Simulation summary

Crystal; Symmetry; Case; Method; Remark; Result
amorphous In-Ga-Zn oxide (In:Ga:Zn = 2:3:1); -; "O atom (of a hydroxyl; neighbours In at 2.19 Å (which has 6 O), In at 2.20 Å (6 O), In at 2.32 Å (5 O); H at 1.005 Å; 1.01 Å from the defect) at interstitial H (charge +1; as a hydroxyl; nearest metals Ga at 2.6 Å, Zn at 2.6 Å, In at 2.7 Å, In at 2.7 Å and In at 2.7 Å)"; LAK ΔSCF on r²SCAN geometries; "a learned potential made the glass; the structure isn't a minimum in HSE06; includes a lasting rearrangement of the glass; without the cell's charged background, about 0.2 eV higher per unit of positive charge"; O 1s core-level shift (CLS) from the mean O binding energy in the pristine film 1.01 eV
α-Al2O3; R-3c; C replacing O complexed with Y replacing Al, charge 0, spin 1, about C1 symmetry, nucleus: Al with 5 O at 1.84 to 2.02 Å and 1 C at 2.10 Å, 2.1 Å from the atom with the most spin; DD-PBE0 on HSE06 geometries; the isotropic part lacks core polarization; "isotropic ²⁷Al HFCC 31.2 MHz; ²⁷Al anisotropic hyperfine constant b (A∥ = a + 2b) 5.71 MHz"